{"compound": "Ti₅Si₄", "space_group": "Pnma", "method": "r2SCAN", "Ti RMS displacement per axis at 0 K [Å]": 0.040, "Si RMS displacement per axis at 0 K [Å]": 0.046}
{"compound": "BaCo3(P2O7)2", "space_group": "P21/c", "system": "at 600 K", "method": "r2SCAN+U", "lattice thermal conductivity (κl) along [100] [W/mK]": 1.7, "b-axis lattice thermal conductivity [W/mK]": 1.3, "c-axis phonon thermal conductivity kph [W/mK]": 1.6}
{"compound": "MgSn₂Se₄", "space_group": "C2/m", "system": "at 300 K", "method": "r2SCAN+rVV10", "third-order force as a percentage of the second-order force for classical thermal displacements": 22, "% of heat-carrying phonon scattering from 4ph processes": 21, "percent of lattice heat conduction due to interband phonon tunneling": 16}
{"compound": "BaCu₂F₈", "space_group": "C2", "method": "r2SCAN + SOC", "remark": "The undoped crystal's own electrons and holes change the coefficient by 10 μV/K or more up to 10¹⁹ per cm³ at 900 K, and the second set's often at heavier doping and lower temperature too. Those values hang on the gap, and on giving electrons and holes the same relaxation time. r2SCAN usually makes a gap too narrow. HSE06 gives these bands a gap of 3.42 eV; The holes are so heavy that they may hop rather than move in bands, which the calculation assumes", "Seebeck coefficient α (undoped, direction of maximum σ, T = 600 K) [μV/K]": 407, "Seebeck coefficient α (undoped, direction of maximum σ, T = 900 K) [μV/K]": 356, "intrinsic thermopower along the second most conductive direction at 600 K [μV/K]": 374, "intrinsic thermopower along the second most conductive direction at 900 K [μV/K]": 340, "S (undoped, third-best conducting axis, 600 K) [μV/K]": -569, "S (undoped, third-best conducting axis, 900 K) [μV/K]": -456}
{"compound": "Sr2BiCrO6", "space_group": "C2/m", "method": "r2SCAN+U and HSE06", "total (electronic + ionic) dielectric constant": 17.9}
{"compound": "NiIn₂GeO₆", "space_group": "R3", "method": "r2SCAN+U and HSE06", "remark": "signs depend on the cell's orientation", "e11 component of the piezoelectric stress tensor [C/m²]": -0.11, "e14 component of the piezoelectric stress tensor [C/m²]": 0.11, "e15 component of the piezoelectric stress tensor [C/m²]": -0.20, "e22 component of the piezoelectric stress tensor [C/m²]": 0.07, "e31 component of the piezoelectric stress tensor [C/m²]": -0.56, "e33 component of the piezoelectric stress tensor [C/m²]": -1.76}
{"compound": "LiU3O8", "space_group": "Amm2", "system": "at 600 K", "method": "r2SCAN+U", "lattice thermal conductivity (κl) along [100] [W/mK]": 5.0, "b-axis lattice thermal conductivity [W/mK]": 2.0, "c-axis phonon thermal conductivity kph [W/mK]": 2.2}
{"compound": "WMo₂O₆", "space_group": "P4₂/mnm", "system": "at 600 K", "method": "r2SCAN+U", "median mean free path of heat-carrying phonons [nm]": 49, "median group velocity of heat-carrying phonons [km s⁻¹]": 3.0, "median relaxation time of heat-carrying phonons [ps]": 14}